amorphous In-Ga-Zn oxide (In:Ga:Zn = 3:2:1), O atom (bonded to 1 In and 2 Ga; 3.41 Å from the defect) at interstitial H (charge +1; as a hydroxyl; nearest metals Ga at 2.4 Å, In at 2.5 Å, In at 2.8 Å, In at 2.9 Å and In at 3.0 Å) | HSE06 on r2SCAN geometries (remark: such values missed their lab check; a learned potential made the glass) | nuclear quadrupole coupling constant C_Q of ¹⁷O 5.24 MHz
(0001) surface of AlN with three fluorine atoms for every four outermost aluminum atoms, O atom (bonded to 2 H, and to Al of the surface; donating 2 H bonds to F) of intact adsorbed H2O, coverage = 1.00/nm2 | HSE06 ΔSCF on r2SCAN+rVV10 geometries (remark: not checked against measurements; the slab has an unscreened polarization field; a bond of the surface opens) | O 1s CLS relative to O coordinated to 2 H in an isolated H2O molecule 0.66 eV
amorphous ternary oxide containing indium and gallium in a mole ratio of 1 to 5, O atom (bonded to 3 Ga; 3.85 Å from the defect) at interstitial H (charge -1; as a hydroxyl; nearest metals Ga at 2.3 Å, Ga at 2.6 Å, In at 2.7 Å, Ga at 2.8 Å and Ga at 3.1 Å) | LAK on r2SCAN geometries (remark: such values missed their lab check; a learned potential made the glass; metals trap two of the electrons, and in HSE06 such forms are almost never as stable as charge +1) | nuclear quadrupole coupling constant C_Q of ¹⁷O 4.31 MHz
interstitial O near the SiO2/4H-SiC interfaces on both polar faces (model 3), 0.7 Å into the amorphous SiO2 from interface 1, the Si face, (0001), of 4H-SiC against SiO2, bonded to 1 C + 1 Si at charge +2, bonded to 2 Si at charge -2 | HISS (remark: one site in one model; a charge may be bound only by the small cell; the same calculation in HSE06 missed its lab check) | spacing of the (q/q−1) and (q+1/q) charge transition levels, U_eff = ε(q/q−1) − ε(q+1/q), at q = 0 3.56 eV | spacing of the (q/q−1) and (q+1/q) charge transition levels, U_eff = ε(q/q−1) − ε(q+1/q), at q = -1 -0.13 eV
aqueous-phase [Ce(C3H6NO2)(H2O)6]2+, dodecahedral, doublet, ligand bound by 2 carboxyl O; ligand, in any protonation state: β-alaninate | ωB97M-V/SMD//B3LYP-D4 with 12 explicit outer waters | combined IAO charge of all outer-sphere H2O molecules 0.36 e
α-cristobalite SiO2(101) with 4.9 single silanols per nm², band of the O-H stretch of weakly hydrogen-bonded OH bonded to Si (2 modes per cell) at the reacting site before the step O-MoCl4* + BEt3 → O-MoEtCl3* + BEt2Cl (earlier: MoCl5 binds at O-H and loses Cl as HCl), 1.6 nm² cell | r2SCAN+rVV10 | mean length of the bonds involved in the stretch 0.968 Å | Cartesian IFC between the bonded atoms in the bond direction 46.6 eV/Å² | hydrogen-bond length from H to Cl or O 2.31 Å
gaseous SOF2, name: thionyl fluoride | G0W0@ωB97X-D3(BJ)//ωB97X-D3(BJ) (remark: not checked against measurements) | ionisation energy of occupied level 8, counted from the highest, degenerate levels grouped 20.2 eV | ionisation energy of occupied level 9, counted from the highest, degenerate levels grouped 23.8 eV | ionisation energy of occupied level 10, counted from the highest, degenerate levels grouped 34.0 eV | ionisation energy of occupied level 11, counted from the highest, degenerate levels grouped 38.6 eV | ionisation energy of occupied level 12, counted from the highest, degenerate levels grouped 40.1 eV
Mo3Si(110) surface reaction Si2Cl6* → SiCl2SiCl3* + Cl* (Si-terminated slab, 8.9 at./nm² of preadsorbed Si), supercell area of 1.35 nm² | rev-vdW-DF2 (remark: this method missed its lab check on clean surfaces' barriers; the saddle is mainly another motion than the bond's breaking; it binds differently on the clean surface; the clean surface's value is doubtful) | ΔEa,app (covered − clean), with gas-phase reference states 0.53 eV
amorphous InGaZnO4 of low density (4.75 g/cm³), In atom (neighbours O at 2.10, 2.13, 2.16, 2.25 and 2.39 Å; nearest metal Zn at 3.19 Å; 3.67 Å from the defect) at an O vacancy (charge +1; the missing O was bonded to 1 In, 1 Ga and 2 Zn; nearest metals Ga at 2.0 Å, In at 2.1 Å, Zn at 2.7 Å, Zn at 2.8 Å and In at 3.3 Å) | HSE06 on r2SCAN geometries (remark: a learned potential made the glass; this form is never the stable one in HSE06) | s-orbital spin population in the atom's PAW sphere 0.028 electrons | p contribution to the atom's net spin in its projector augmented-wave (PAW) sphere 0.020 electrons | spin-up minus spin-down d occupation in the atom's PAW sphere 0.009 electrons
glassy Hf2Si2O5N2, one He atom, at one cell's bottleneck, in a ring of 3 Hf, 2 Si, 2 N and 3 O atoms, centred 1.93 Å from the nearest atom of the undisturbed glass, closest contact He to O 2.08 Å | rev-vdW-DF2 on r2SCAN+rVV10 geometries (remark: not checked against measurements; a learned potential made the glass) | overall permeation barrier along the optimal minimum-energy path (MEP) through the glass, referenced to the isolated gas species 0.92 eV | activation energy for diffusion, from the most stable site to the top of the easiest path through the glass 0.92 eV
lone Y atom on otherwise adsorbate-free θ-TaN(0001) with Ta as the outermost layer | r2SCAN+rVV10 (remark: this method missed its lab check on barriers; the program warned about an electronic state; the slab's magnetism may be an artefact) | hopping diffusion barrier E_hop along the lowest-barrier direction 0.122 eV
interstitial C at the Σ5 (310)[001] symmetric tilt grain boundary in bcc Mo, uniaxial tensile strain along the GB normal at 0 K with fixed transverse dimensions, one carbon atom per 0.31 nm² of GB, bicrystal of 52 sites, 5.2 Å wide at its narrowest, 13 Å between GBs, strain measured from the undoped bicrystal's length | DFT (r2SCAN) (remark: not fully relaxed) | centre-to-nearest-nucleus radius of the biggest void at 15% elongation 2.4 Å | largest lateral slip between neighbouring atoms at 15% strain 0.8 Å